First-principles data

Pd$_{8}$TeS [P-4, tetragonal]; GGA-PBEsol; v$_{L}$ (polycrystal) 4.554 km/s; transverse elastic wave velocity in the polycrystal 1.987 km/s; Debye temperature from elastic constants 267.8 K
PdPtNi$_{8}$ intermetallic [P4/m, tetragonal]; GGA-PBEsol; volume per atom 11.4 Å³ per atom
WSTe [P-3m1, trigonal]; r2SCAN+rVV10; volume per atom 21.7 Å³ per atom
GaScZnSe$_{3}$Te [P1, triclinic]; GGA-PBEsol; minimum optical phonon frequency ω$_{min}$ at the Γ point (imaginary modes negative) 51.09 cm-1; mean electronic dielectric constant ε$_{∞}$ 7.825; n$_{∞}$ (orientational average) 2.797
delafossite AgAlO2 [R-3m], -1% biaxial strain in the (0001) plane; PET-OMat-S+D3(BJ) (machine-learned potential); strain energy 2.581 meV per atom; average of the two in-plane principal stresses (tension taken as positive) -3.832 GPa
LiNa$_{2}$BrI$_{2}$ [Cmcm, orthorhombic]; r2SCAN+D3(BJ) (remark: doubtful); direction-averaged hole mass m$_{h}$ (harmonic mean) 0.915 m₀
FeC$_{2}$N$_{2}$Se$_{2}$ [C2/m, monoclinic]; OFR2 (remark: not the ground state; doubtful: the run may have ended in a false, metastable or unconverged electronic or spin state); near-Fermi-level density of states (DOS, window half-width ≈ 0.4 eV) 0.364 states/eV per atom; spin polarization near the Fermi level -83.13 %; maximum spin magnetic moment on a single atom 3.421 μB
γ′-Co$_{3}$Nb; GGA-PBEsol; intrinsic resistivity at 300 K 10.9 μΩ-cm
Ti$_{6}$HfTa$_{2}$In$_{3}$ intermetallic [Cmmm, orthorhombic]; HSE; near-Fermi-level density of states (DOS, window half-width ≈ 0.4 eV) 0.714 states/eV per atom
rhodium aluminide [P2$_{1}$3, cubic]; r²SCAN; calculated band gap 0.00 eV
YAg4Al [F-43m]; optB88-vdW (remark: doubtful: the average over energy may be far from the value at the Fermi level itself, and can even change the other way); near-Fermi-level density of states (DOS, window half-width ≈ 0.2 eV) 0.197 states/eV per atom
Fr$_{3}$CsPt$_{2}$H$_{4}$ (francium cesium platinum hydride) [Amm2, orthorhombic], (100)-plane biaxial strain: -1.5%; r2SCAN+SOC; volume per atom 26.6 Å³ per atom